compound, space group, system, functional, remark, result
gas-phase reaction MoOF4 + HOSiH2OSiH2OH → MoO(OSiH2OSiH2OH)F3 + HF, -, second reactant: a molecular model of a pair of neighbouring silanols; surface modeled: silica, transition-state theory with Eckart tunneling on ωB97M-V//ωB97X-D3(BJ), "not checked against measurements; a proton relay through the neighboring OH wasn't searched, and can be far lower", base-10 logarithm of the high-pressure-limit probability of reaction per collision at 100 °C -6.8; base-10 logarithm of the high-pressure-limit probability of reaction per collision at 200 °C -6.8; base-10 logarithm of the high-pressure-limit probability of reaction per collision at 300 °C -6.7; base-10 logarithm of the high-pressure-limit probability of reaction per collision at 400 °C -6.7
interstitial O at the (8 -9 1 5)/(4 -3 -1 -15) asymmetric grain boundary (86°) of hcp Ru, -, "site at rank 74 of 143 in descending stability according to a machine-learned interatomic potential, solute atoms per area 0.97 nm⁻²", RPBE, not checked against measurements, energy change on moving the solute from its most stable site in bulk Ru to this site (negative if bound) -0.89 eV
a Ge dangling bond (backed by three Ge) near the interface of GeO2 on Ge(001), -, "1.5 Å into the Ge from interface 2, total charge +1, reaction: Ge-H + H on an anion → bare Ge + H2", hybrid DFT (HSE06), one path at one site in one model; not checked against measurements, "transition-state energy relative to the isolated neutral dangling bond, gas-phase H2 and a hole at the Ge valence-band maximum 0.61 eV"
clean (100) surface of TiN, -, "reaction [C4H9O3P]H* + Hf(NMe2)4 → [C4H9O3P]Hf(NMe2)3* + HNMe2 (Hf(NMe2)4 = tetrakis(dimethylamido)hafnium) at a full inhibitor layer of butylphosphonic acid (bound by BuPO3H2 → PC4H10O3* + ½ H2; 5.6 per nm²), less one molecule per cell,, 1.78 nm² supercell, gas pressure 10 Pa", transition-state theory on r²SCAN+rVV10, not checked against measurements; an unconfirmed saddle; with estimated vibrations, "kB T² d ln k/dT for the reaction from the adsorbed state at 250 °C 1.42 eV; log10 of the attempt frequency for reaction from the adsorbed state in s⁻¹ at 250 °C 7.8; log k (base 10, k in s⁻¹) for the surface reaction from the adsorbed state at 250 °C -5.9; log10 kr (reverse reaction, kr in s⁻¹) at 250 °C 12.3; log10 of the reactive sticking probability at 250 °C -20.4"
Al3Nb, I4/mmm, "tetragonal D0_22, Nb excess of 0.2 at.%", r²SCAN + transition-state theory with r²SCAN vibrations, this method missed its lab check on diffusion in compounds; leaves out a mechanism that could be faster; uses lower magnetic states in which it wasn't relaxed; a lower path may exist, "Ea of the formula-unit net-transport diffusivity (not tracer) at 300 °C, ⊥ c 2.70 eV; log10[Df.u. (cm² s⁻¹)] for net mass transport, not tracer diffusion, at 100 °C, ⊥ c -40.1; log10[Df.u. (cm² s⁻¹)] for net mass transport, not tracer diffusion, at 300 °C, ⊥ c -27.4; log10[Df.u. (cm² s⁻¹)] for net mass transport, not tracer diffusion, at 400 °C, ⊥ c -23.8; D0 for net transport of whole formula units (not tracer), ⟂ c 0.0003 cm²/s; activation volume of the effective mass-transport diffusion coefficient of complete formula units, non-tracer, ⊥ c 0.81 atomic volumes"
melt-quenched amorphous InGaZnO4 (quench rate 270 K/ps), -, "O atom (bonded to 1 In, 1 Ga and 1 Zn at 1.86 to 2.04 Å), non-defective cell, melt-quench realization 5", r²SCAN with semicore states, such values missed their lab check; a learned potential made the glass, ¹⁷O quadrupole coupling C_Q (eQV_zz/h) 4.48 MHz
bare RuAl (110) substrate, -, "C atom (bonded to 3 H and O; C-O 1.42 Å; one of 3 alike) of intact adsorbed Ti(OMe)4, coverage 1.00 × 10¹⁴ cm⁻²", PBEsol ΔSCF on r²SCAN+rVV10 geometries, "its lab check passed, but had no case like this", C 1s XPS peak position on a Fermi-referenced binding-energy scale calibrated with one measured line 285.80 eV
wurtzite AlN, -, "carbon at the aluminum position, q = -1", DFT (r2SCAN), -, mean Bader charge on 3 N atoms at 1.6 Å from the defect centre -1.92 e; mean Bader charge on 2 Al atoms at 2.2 Å from the defect centre 2.40 e; mean Bader charge on 2 Al atoms at 2.7 Å from the defect centre 2.39 e; mean Bader charge on 3 N atoms at 2.9 Å from the defect centre -2.40 e; mean Bader charge on 2 Al atoms at 3.1 Å from the defect centre 2.39 e; Bader charge of one N atom 3.1 Å from the defect center -2.32 e
Cu2O(100) with 5.6 bridging OH per nm² (a model of copper's native oxide), -, "reaction O-H* + MoCl5 → O-MoCl4* + HCl at a full inhibitor layer of (dimethylamino)trimethylsilane (bound by SiMe3(NMe2) + H* → SiC3H9* + C2H7N; 2.8 per nm²), 1.43 nm² cell, gas at 10 Pa", transition-state theory on rev-vdW-DF2//r²SCAN+rVV10, "not checked against measurements; an unconfirmed saddle; its electronic state is in doubt; the adsorbed precursor is ionized, so this holds only at about one per cell; with estimated vibrations", "kB T² d ln k/dT for the reaction from the adsorbed state at 400 °C 2.26 eV; log k (base 10, k in s⁻¹) for the surface reaction from the adsorbed state at 400 °C -4.3"
gaseous RhH(MeCp)(NH2), -, -, ωB97X-D3(BJ), -, permanent electric dipole moment (μ) 2.43 D
the gas-phase reaction Zr(SH)4 → Zr(SH)3 + SH, -, -, a collision-limit estimate on ωB97M(2)//PBE0-D3(BJ), not checked against measurements, log10 of an upper bound on the high-pressure rate constant in s⁻¹ at 200 °C -22.6; log10 of an upper bound on the high-pressure rate constant in s⁻¹ at 300 °C -15.4; log10 of an upper bound on the high-pressure rate constant in s⁻¹ at 400 °C -10.4
"NH3 adsorbed on bare Ge(100), with buckled dimers (p(2×2))", -, "coverage 0.78 per nm², intact", r²SCAN+rVV10, -, shortest bond from adsorbate N to surface Ge 2.12 Å; largest change in nitrogen-hydrogen bond length on adsorption 0.005 Å
amorphous In-Ga-Zn oxide (In:Ga:Zn = 2:3:1), -, "O vacancy (charge +1; the missing O was bonded to 2 Ga and 1 Zn; nearest metals Ga at 1.8 Å, Zn at 2.0 Å, In at 2.5 Å, Ga at 3.0 Å and Zn at 3.2 Å)", hybrid DFT (HSE06), not checked against measurements; a learned potential made the glass; it may ionize in a larger cell, energy relative to the average of the states with one more and one fewer electron (positive means this form is never stable) 0.57 eV
vapor-phase ligand metathesis of Rh(CH2CHCH2)(CO)2 with SiH2Cl2 giving RhCl(CO)2 and SiH2ClCH2CHCH2, -, -, PW6B95-D3(BJ)//ωB97X-D3(BJ), not checked against measurements, ΔH_rxn at 298 K 115.1 kJ mol⁻¹
Ru(CO)3(NH3) → Ru(CO)3 + NH3 (gas phase), -, -, B2GP-PLYP-D3(BJ)//ωB97X-D3(BJ), not checked against measurements, bond dissociation energy at 0 K 1.56 eV
Ta(NH3)Cl(ads) → Ta(NH2)Cl(ads) + H(ads) on ε-TaN(10-11) (N termination), -, -, optB88-vdW//rev-vdW-DF2, the same calculation in rev-vdW-DF2 missed its lab check, energy barrier for the surface reaction from the adsorbed initial state 0.59 eV
"Si(OH)F2–OSi(OH)3 + H2O (aqueous Si–O cleavage assisted by H3PO4, SiO2 cluster model)", -, "3 added explicit waters, c(etchant) = 1 mol/L, associative path instead of the lowest path located", ωB97M-V/SMD//B3LYP-D4, this method missed its lab check, ΔG‡ at 25 °C (maximum rise in G from the reactants or any prior minimum) 61.1 kJ mol⁻¹
hexagonal MoTe2, -, "sulfur at the tellurium position, Δμi = 0 for all elements, relative to the elemental phases", rev-vdW-DF2 with HSE06 band edges, not checked against measurements, formation energy with the Fermi level at midgap -0.84 eV; ground-state defect charge for EF − EV = Eg/2 0.00 e
adlayer of Me-amd on Si-terminated IrSi(011) (axes b < a < c), -, "1.57 nm² cell, Me-amd: N,N'-dimethylacetamidinate", rev-vdW-DF2, -, "work function at a coverage of 2.5 per nm² 2.23 eV; q_Bader per adsorbate (average, 2.5 nm⁻²) -0.92 e; work function at a coverage of 3.2 per nm² 2.15 eV; q_Bader per adsorbate (average, 3.2 nm⁻²) -0.83 e; work function at a coverage of 3.8 per nm² 2.24 eV; q_Bader per adsorbate (average, 3.8 nm⁻²) -0.77 e"
densified amorphous SiO2, -, "reaction Si-O + HF → Si-F + H-O of one molecule with one Si-O bond, at one 1.63 Å bond picked as typical, with the attacked Si bonded to 4 O, and the leaving O to 2 Si at an angle of 148° to the bond", PBE0-D3(BJ) on r²SCAN+rVV10 geometries, the glass is a bond-switching model, calculated band gap Eg at Γ of the pristine host (no molecule present) 8.25 eV; calculated Eg(Γ) of the cell in the reactant complex 8.22 eV; calculated E_LUMO − E_HOMO at Γ for the TS cell 8.17 eV; calculated Eg(Γ) of the product cell 8.14 eV
tetragonal P42/nmc ZrO2 with Si substituting 6.25% of the cations, -, "in-plane cell vectors of the polar phase's (111) plane scaled by -3% biaxial strain, own orientation of lowest energy, one special quasi-random Zr30Si2O64 cell", r²SCAN+rVV10, "not checked against measurements; the tetragonal cell is distorted, and is tetragonal only on average", tr(ε∞)/3 4.94
amorphous SiO2 with one OH group to six Si (modelled as Si36O75H6), -, "reaction Si-OH + H2O → Si-OH + H2O of one molecule with one Si-OH bond, at one 1.61 Å bond picked for a low transition state, with the attacked Si bonded to 4 O, and the leaving O to 1 H and 1 Si at an angle of 120° to the bond", r²SCAN+rVV10, "this method missed its lab check on reaction energies; the glass is a bond-switching model; an exchange, so it measures only a rearrangement of the glass", "reaction energy ΔE (from the isolated molecule and bare glass, byproduct released as gas, negative if favorable) 0.00 eV"
clean Si(001)-2x1 with its in-plane lattice constant changed by −1.5%, -, "reaction Ga (second layer) + Si (top layer) → Ga (top layer) + Si (second layer) (direct exchange between the top two layers; the two bonded atoms swap places directly, with no adatom or vacancy to help), 2.29 nm² supercell", transition-state theory on rev-vdW-DF2//r²SCAN+rVV10, not checked against measurements; its electronic state is in doubt, log10 of the rate coefficient in s⁻¹ for the barrier crossing out of an intermediate at 400 °C 6.8; log10 of the rate coefficient in s⁻¹ for the barrier crossing out of an intermediate at 600 °C 8.3; log10 of the rate coefficient in s⁻¹ for the barrier crossing out of an intermediate at 800 °C 9.3; log10 of the rate coefficient in s⁻¹ for the barrier crossing out of an intermediate at 1000 °C 9.9
addition reaction VOCl3 + H2 → VH(OH)Cl3 in the gas phase, -, -, ωB97X-D3(BJ), -, change in entropy from reactants to products at 298 K and 1 bar -102.3 J/(mol K); zero-point energy correction to the reaction enthalpy 19.3 kJ mol⁻¹